DFT results

## SrRh4Si3 (P4/mmm), neutral vacancy on the Rh sublattice, cell size N_atoms = 32
HSE06 results
density of electronic states g(E) within roughly 0.4 eV on either side of the Fermi level: 0.309 states/eV per atom

## InGaNAs (Pmm2)
r2SCAN results
density of electronic states g(E) within roughly 0.4 eV on either side of the Fermi level: 0.140 states/eV per atom